Computed values

compound  symmetry  theory  result
Cs2Cu2ThTe4  C2/m, no. 12  r²SCAN+rVV10  nearest neighbours (Cu–Te) 2.62 Å; nearest neighbours (Th–Te) 3.10 Å; nearest neighbours (Cs–Te) 3.72 Å
Cs3Zr2I9  P63/mmc, no. 194  r²SCAN+rVV10  bulk over shear modulus 2.05; longitudinal sound speed 2.20 km/s; transverse sound speed 1.19 km/s; mean sound speed 1.33 km/s; Debye temperature 114 K; minimum lattice thermal conductivity 0.21 W/(m K)
Mg2TaVO6  P21/m, no. 11  r²SCAN+U  mean Bader charge (Mg) 1.77 e; mean Bader charge (Ta) 2.99 e; mean Bader charge (V) 1.97 e; mean Bader charge (O) -1.42 e
HfZr2InB  P4/mmm, no. 123  r²SCAN  absorption of a small sphere in water (400 to 700 nm) 7.6 μm²/μm³; absorption of a small sphere in water (700 to 1350 nm) 2.6 μm²/μm³
Ba2Ni3As4  Fmmm, no. 69  r²SCAN  plasma frequency 2.34 eV; rms Fermi velocity 3.06 ×10⁵ m/s; resistivity times mean free path 29.2 ×10⁻¹⁶ Ω m²; lowest plasma frequency 0.50 eV; highest plasma frequency 3.01 eV; resistivity times mean free path along best axis 17.6 ×10⁻¹⁶ Ω m²
ScTiIrZn  F-43m, no. 216  r²SCAN  permittivity at 633 nm (ε1) -0.21; permittivity at 633 nm (ε2) 14
Tl3AsSe3  R3m, no. 160  r²SCAN+rVV10  electron density of states mass 0.31 m_e; effective density of conduction states at 300 K 4.4e+18 per cm³; distance to the next conduction band 0.95 eV; hole mass 0.63 m_e; hole density of states mass 1.2 m_e; effective density of valence states at 300 K 3.2e+19 per cm³
Hf2ZnAl2  C2/m, no. 12  r²SCAN  volume 17.9 Å³ per atom